Simulation summary

LaY$_3$Cu$_4$S$_4$Te$_4$ (P1) by PET-MAD-S 1.6+D3(BJ) (machine-learned potential) => V/N 22 Å3/atom
Ag4Al3 (R3m) by r2SCAN+D3(BJ) => V/N 16 Å3/atom
HfNbTi$_2$C$_4$ (Cm) by r2SCAN+D3(BJ)-ATM => V/N 11 Å3/atom
Ta$_3$HfO$_8$ (Pmmm) by GGA-PBEsol => V/N 12 Å3/atom
Sr$_4$PbTe$_5$ (I4/mmm) by GGA-PBEsol => V/N 36 Å3/atom
ordered Cs$_2$Te$_{0.5}$S$_{0.5}$Se$_2$ (Cm) by MS0 => V/N 41 Å3/atom
AgCd$_2$AlS$_4$ (Ama2) by PET-OMat-S (machine-learned potential) => V/N 24 Å3/atom
Cs$_8$AgAu$_3$Bi$_4$ (C2/m) by PBEsol+D3 => V/N 39 Å3/atom
Pr2S2Te (I4/mmm) by SevenNet-l3i5 (machine-learned potential) => V/N 29 Å3/atom
Pt$_2$NiSi$_4$ (R-3m) by r²SCAN => V/N 15 Å3/atom
AsP3 (P-1) by r2SCAN+D3(BJ) => V/N 20 Å3/atom
FeCo$_4$ (I4/m) by EAM (force field) => V/N 11 Å3/atom